1. bcc Mo(110) / 9 atomic planes of O-terminated monoclinic MoO2(010) / bcc Mo(110) junction, bottom-to-top order, 12:3:12 commensurate interface supercell (surface cells per layer), max. strain 2.8%, layer-to-layer twist of close-packed rows 12°, then 12°: PBEsol (remark: the same calculation in r2SCAN missed its lab check; an idealized interface; a layer is distorted or partly rebuilt; a lower structure may exist) Wad of the Mo(bottom)/MoO2 interface 3.42 J m⁻²